{"formula": "aluminum nitride", "case": "Zr atom occupying an Al lattice site, charge 0, spin 1/2, about Cs symmetry, nucleus: N with 3 Al at 1.85 to 1.87 Å and 1 Zr at 2.13 Å, 2.13 Å from the atom with the most spin", "xc": "DD-PBE0 on HSE06 geometries", "¹⁴N isotropic hyperfine coupling constant [MHz]": -0.44, "¹⁴N dipolar HFCC A_dip (A∥ = A_iso + 2A_dip) [MHz]": 2.11, "spin-up minus spin-down electron count in the atom's Voronoi cell [electrons]": 0.054}